AgTl3As2Se2 (P-4m2) was studied in PBEsol (remark: without LO-TO splitting), where its top optical phonon equals 184 cm-1.

Within PBEsol, VCr3 (No. 225) is found to have a density of states within about 0.2 eV of the Fermi level of 0.537 states/eV per atom, a mean Fermi velocity of 5.212 10⁵ m/s, a shear modulus (Hill average) of 113.4 GPa, a Young's modulus (Hill average) of 297.4 GPa, an elastic constant C11 of 496.9 GPa and an elastic constant C12 of 144.4 GPa.

Within optB88-vdW, InBiTa2O8 (No. 2) ((001) biaxial strain, ε = -0.8%) is found to have a theoretical band gap of 3.2 eV.

Within r2SCAN, NbTi3N4 (Pmmm) (on the lattice of HfTi3N4) is found to have a mean distance to the nearest neighbour of 2.138 Å and a mean distance from the Nb site to its 6 nearest neighbours of 2.191 Å.

ZrMoS4 (No. 6) ((001) biaxial strain, ε = +1.5%) was studied in rVV10, where its density of states within about 0.2 eV of the Fermi level equals 0.700 states/eV per atom, its energy relative to the unstrained cell equals 5.464 meV/atom and its mean in-plane stress, positive in tension equals 2.780 GPa.

Sr2PtO4 (Cmmm) was studied in PBEsol (remark: doubtful), where its static permittivity equals 11.

CdZn3SeTe3 (No. 25) (at the lattice parameters of MgZn3SeTe3) was studied in B1WC, where its theoretical band gap equals 1.9 eV.

Within MACE-MPA-0 (machine-learned potential), HfTiOS (No. 186) (remark: doubtful: it relaxed to a cell whose proportions differ from the given one's by over 8%) is found to have a volume of 13 Å³/atom.

Within HSE06, Ta4Nb4MnFe (No. 65) is found to have an energy of formation of 0.2 eV/atom.

Si5C3 (No. 38) (P = 4 GPa) was studied in PBEsol, where its lattice constant a equals 2.762 Å, its lattice constant b equals 6.487 Å, its lattice constant c equals 10.52 Å, its density equals 3.108 g/cm³, its mean distance to the nearest neighbour equals 1.819 Å and its shortest distance from Si to its first shell of neighbours equals 1.842 Å.

TiAs (No. 187) ((0001) biaxial strain, ε = -1%) was studied in MACE-MPA-0 (machine-learned potential), where its volume equals 17 Å³/atom.

Within r2SCAN+rVV10, HfNb2WO10 (No. 99) (remark: doubtful) is found to have a hole mass (harmonic mean over directions) of 0.597 m_e.